| crystal | symmetry | theory | remark | result |
|---|---|---|---|---|
| silver copper fluoride AgCuF6 | No. 148 | HISS | - | highest spin moment of any atom 1.328 μ_B |
| hafnium zirconium sulfide Hf3ZrS8 | No. 164 | HSE06+D3(BJ) | without LO-TO splitting | highest Γ-point phonon frequency 345 1/cm |
| Ga2 S1 Se2 | No. 8 | r²SCAN | - | lattice constant a 12.71 angstrom; lattice constant b 3.778 angstrom; c-axis length 5.525 angstrom; density 4.548 g/cm³; average nearest-neighbor distance 2.349 angstrom; angle between the a and c axes of the conventional cell 115.0 ° |
| Ba2ZnCd | P4/mmm | PET-OMat-S (machine-learned potential) | - | lowest q = 0 optical phonon frequency ν_opt (minus sign if imaginary) 37.37 1/cm |